DFT results

compound, space group, case, theory, remark, calculated band gap reduction [eV], valence band maximum relative to that of the perfect crystal [eV], E_CBM − E_CBM(perfect crystal) [eV]
CdS, "P63mc, No. 186", "I_1 stacking fault on (0001), 3% out-of-plane tensile strain, with work against the resulting constant stress counted in the energy, periodic array with 52 Å spacing", DFT (r2SCAN), not checked against measurements, 0.007, 0.001, -0.005
SiC, "P63mc, No. 186", "(0001) ESF, with a periodicity of 53 Å", TASK on r2SCAN geometries, not checked against measurements, 0.688, 0.088, -0.600